r²SCAN+rVV10 gives Ga₂InAs₃ (I4̄m2, tetragonal) a modulus of rigidity of 39 GPa and a Young's modulus of 99 GPa.

r2SCAN meta-GGA gives Pt₅P₅HS₅Cl₂ (Cc, monoclinic) a modulus of rigidity of 24 GPa and a Young's modulus of 59 GPa.